Task: estimate the DFT-HSE06 result for Mg2CdO3 [Cmc21] (remark: or more).
Answer: smallest HSE06-calculated vertical energy difference between the electron band and the next band near the CB edge 3 eV

Task: estimate the DFT-r2SCAN result for intermetallic Zr₃TaZn₈ [R3m, No. 160].
Answer: elastic shear modulus 78 GPa and elastic modulus 195 GPa

Task: estimate the the study of a defect in DD-RSH-CAM (with r²SCAN+rVV10's lattice and size correction) result for a Zn(Cd) center in Hg₂CdS₃ (mercury cadmium sulfide) [Cc, No. 9].
Answer: DD-RSH-CAM donor ionization energy 1.07 eV and DD-RSH-CAM depth of the defect's deepest level from the nearer band edge 0.12 eV

Q: What does the study of a defect (r²SCAN, along one configuration coordinate) give for a Co(Al) center in Y₄Al₄O₁₁ (yttrium aluminum oxide) [P1, No. 1]?
A: The defect emission linewidth (FWHM) at room temperature is 0.61 eV and the Huang-Rhys factor of the defect is 18.2.

Task: estimate the DFT-r2SCAN result for the (170) surface of SmMgCo [Cmcm].
Answer: WF 3.37 eV

Task: estimate the RPBE result for the (1 0 3) surface plane of intermetallic MgRhSn₄ [I4/mcm, No. 140].
Answer: WF 3.85 eV

Q: What does DFT-r2SCAN give for the (0 1 0) surface plane of Sc₂AlB₂ (scandium aluminum boride) [Cmmm, No. 65] (remark: on the Sc side of (010), C next to Sc, H to B and Sc)?
A: The CH₄ dissociation barrier starting from the gas-phase molecule at the r2SCAN level is 0.64 eV, the r2SCAN energy of CH₄ fragments coadsorbed on neighboring sites is -0.49 eV and the r2SCAN transition-state energy for CH₄ dissociation is 0.64 eV.

Q: What does DFT-r2SCAN give for NiCo₈Rh₁₅S₃₂ (nickel cobalt rhodium sulfide) [R3̄m, No. 166]?
A: The mean atomic volume is 16.8 Å³/atom.

Q: What does DFT-r2SCAN give for the (1 1 2) surface plane of orthorhombic Cr₂B?
A: The E_surf is 3.26 J m⁻².

Q: What does PET-MAD, in a cluster expansion on structures that the potential relaxed and DFT didn't give for intermetallic BaAg₃Al₂ [Cmcm, No. 63] (pair: Ag Al)?
A: The order–disorder transition temperature from an MLIP-based cluster expansion is 1360 K, the antisite fraction at 1000 K from an MLIP-based cluster expansion is 13 % and the energy of ordering from the cluster expansion of a machine-learned force field is 69 meV/atom.

Q: What does DFT-r2SCAN give for a Sᵢ center in intermetallic Fe₂Co₃ [I4/mmm, No. 139]?
A: The E_bind (single S interstitial) is -2.90 eV, the partial atomic volume of a single added S atom is 17.7 Å3 and the change in total magnetic moment of the cell on adding one S atom is -1.09 Bohr magnetons.

Task: estimate the DFT-r2SCAN result for Y₂GaSi (yttrium gallium silicide) [Amm2, No. 38].
Answer: mean atomic volume 22.8 Å³/atom